First-principles data

NbWMo (100) [Fmm2, No. 42], d_slab = 6.4 Å / GGA-PBE / specific surface energy 3.39 J/m2
ZnGeAs2 (11-20) [R3m, No. 160], d_slab = 4.0 Å / GGA-PBE (remark: doubtful: it includes the strain energy of another functional's geometry) / specific surface energy 0.36 J/m2
Ir3Rh (010) [C2/m, No. 12], d_slab = 4.1 Å / DFT-LDA (remark: doubtful: it includes the strain energy of another functional's geometry) / specific surface energy 3.87 J/m2
Al2CS [R3m], (11-20) surface, 5.2 Å film / PET-OMAD-S+D3(BJ) (machine-learned potential) / specific surface energy 1.67 J/m2
CuO [P42/mmc], (101) surface, 7.6 Å film / GGA-PBEsol / specific surface energy 0.77 J/m2
ordered Sn0.5Ge0.5O2 (110) [I4_1md, No. 109], d_slab = 7.0 Å / MACE-MPA-0+D3(BJ) (machine-learned potential) / specific surface energy 1.25 J/m2
Nb2SC MAX phase [P63/mmc], (11-20) surface, 6.5 Å film / PET-MAD-S 1.6 (machine-learned potential) / specific surface energy 2.03 J/m2
MnP-type NiSi [Pnma], (001) surface, 11.0 Å film / revPBE (remark: doubtful: it includes the strain energy of another functional's geometry) / specific surface energy 1.91 J/m2